Simulation summary

According to r2SCAN, Li3VO4 (space group Pmn21) has an electron self-trapping energy of 0.94 eV, a depth of the self-trapped electron's level of 1.97 eV and a depth of the level of an electron self-trapped on V of 1.97 eV.